First-principles data

When a substitutional Hf impurity at the Ti site (Hf(Ti)) in orthorhombic titanium disilicide (space group Fddd) (axes labelled so that c > b > a) is calculated with r²SCAN (remark: not checked against measurements), the relative formation energy of Hf (most stable site = 0) under extreme Ti-rich conditions, at which a native defect forms at no energy cost is 0.00 eV, the relative formation energy of Hf (most stable site = 0) under extreme Si-rich conditions, at which a native defect forms at no energy cost is 0.00 eV and the relative formation energy of Hf (most stable site = 0) at chemical potentials midway between the two limits is 0.00 eV.